Computed values

Calculations on an N vacancy with added H near the interface of Si3N4 on Si(001) (0.1 Å into the Si from interface 1) with r2SCAN (remark: one site in one model; this method missed its lab check) yield a length of the Si-H bond, charge 0 of 1.499 angstrom, a harmonic Si-H stretching-mode wavenumber (q = 0) of 2088 cm-1, an anharmonic Si–H stretching frequency, charge state 0 of 2009 cm-1, a harmonic Si-D stretch wavenumber at charge state 0 of 1503 cm-1 and an anharmonic fundamental Si–²H stretch wavenumber, charge state 0 of 1461 cm-1.